PbSeS (Pmn2₁) | sX-LDA (remark: doubtful: the cell and its end members may not have kept one structure) | energy of mixing from PbSe2 and PbS2 in the Pnnm structure 11.09 meV/atom